Calculations on AlSiP (P3m1) with DFT (r2SCAN) yield an ab-plane hole mass of 0.37 m0 and a c-axis hole effective mass of 3.9 m0.
With DFT (r2SCAN), we obtain for LiAg4F7 (P1) a hole effective mass m_h* at 24° to the [1−10] axis of 14 m0 and a hole effective mass m_h* at 7° to the [110] axis of 18 m0.
With r2SCAN+rVV10, we obtain for CsRbGd₂S₄ (P-6m2) an ab-plane hole mass of 0.91 m0 and a c-axis hole effective mass of 21 m0.
Calculations on K₂HfTiO₅ (Cmc2₁) with DFT (r2SCAN) yield a hole effective mass along [100] of 5.8 m0, a c-axis hole effective mass of 7.0 m0 and a b-axis hole effective mass of 28 m0.
Calculations on Zn₃MnSe₄ (I-42m) with DFT (r2SCAN) yield an ab-plane hole mass of 1.4 m0 and a c-axis hole effective mass of 0.69 m0.
Calculations on Tl₄ScPu₃S₈ (R-3m) with r2SCAN+rVV10 yield an ab-plane hole mass of 23 m0.
With DFT (r2SCAN), we obtain for Ag₄SF (P-1) a hole effective mass at 11° from the c* axis of 0.48 m0, a hole effective mass m_h* at 7° to the [110] axis of 0.57 m0 and a hole effective mass m_h* at 11° to the [1−10] axis of 1.5 m0.
Calculations on Fe₂SnCl₈ (C2/m) with r2SCAN+U+rVV10 yield a hole effective mass at 12° from the a axis of 1.5 m0, a b-axis hole effective mass of 7.5 m0 and a hole effective mass at 12° from the c* axis of 8.4 m0.
Calculations on zinc orthosilicate phase III with DFT (r2SCAN) yield a hole effective mass along [100] of 1.2 m0, a b-axis hole effective mass of 2.3 m0 and a c-axis hole effective mass of 5.3 m0.
Calculations on BaAsH (P2₁/m) with r2SCAN+rVV10 yield a b-axis hole effective mass of 0.44 m0, a hole effective mass m_h* at 6° to the [10−1] axis of 0.45 m0 and a hole effective mass m_h* at 16° to the [101] axis of 0.48 m0.
With DFT (r2SCAN), we obtain for KAg₂InF₆ (P2₁/c) a b-axis hole effective mass of 5.9 m0 and a hole effective mass at 10° from the a axis of 9.8 m0.
Calculations on AgBi₂SbO₆ (R3) with DFT (r2SCAN) yield an ab-plane hole mass of 3.2 m0 and a c-axis hole effective mass of 28 m0.
Calculations on AgRhF₆ (P2₁/c) with DFT (r2SCAN) yield a hole effective mass at 12° from the c* axis of 3.7 m0, a hole effective mass at 12° from the a axis of 6.6 m0 and a b-axis hole effective mass of 7.2 m0.
Calculations on C₁₁H₁₆BrClNOPt (P-1) with r2SCAN+rVV10 yield a hole effective mass m_h* at 4° to the [110] axis of 23 m0.
Calculations on Ge3(PO4)F3 (P1) with DFT (r2SCAN) yield a hole effective mass at 17° from the b axis of 1.6 m0, a hole effective mass at 10 degrees from the direction perpendicular to the bc plane of 2.5 m0 and a hole effective mass at 35° from the c* axis of 4.9 m0.
With r2SCAN+rVV10, we obtain for C₃H₉SBr (P2₁/m) a hole effective mass m_h* at 9° to the [10−1] axis of 6.2 m0, a b-axis hole effective mass of 6.2 m0 and a hole effective mass m_h* at 3° to the [101] axis of 8.5 m0.
Calculations on AuRhTeO₆ (P-31c) with DFT (r2SCAN) yield an ab-plane hole mass of 1.1 m0 and a c-axis hole effective mass of 3.1 m0.
With r2SCAN+U+rVV10, we obtain for LiTiBr₄ (P2/m) a b-axis hole effective mass of 1.5 m0 and a hole effective mass m_h* at 14° to the [10−1] axis of 44 m0.
Calculations on Na3NpSb2Se6 (C2/m) with r2SCAN+rVV10 yield a hole effective mass m_h* at 4° to the [101] axis of 4.5 m0 and a b-axis hole effective mass of 29 m0.
With DFT (r2SCAN), we obtain for K₄Al₂Nb₁₁O₂₀F (I4/mmm) an ab-plane hole mass of 3.9 m0 and a c-axis hole effective mass of 4.5 m0.
With r2SCAN+rVV10, we obtain for LiBiO2 (Ibam) a c-axis hole effective mass of 0.49 m0, a hole effective mass along [100] of 1.4 m0 and a b-axis hole effective mass of 31 m0.
With DFT (r2SCAN), we obtain for BaSeO3 (R3c) an ab-plane hole mass of 1.3 m0 and a c-axis hole effective mass of 0.97 m0.
Calculations on copper indium disulfide (R3m) with DFT (r2SCAN) yield an ab-plane hole mass of 0.68 m0 and a c-axis hole effective mass of 6.6 m0. As measured, CuInS2 (roquesite, I-42d) has a hole mass of 1.3 m_e (Hall effect).
With DFT (r2SCAN), we obtain for KCa(NH₂)₃ (P2₁/c) a c-axis hole effective mass of 0.87 m0, a b-axis hole effective mass of 5.8 m0 and an effective mass of holes normal to the (100) plane of 17 m0.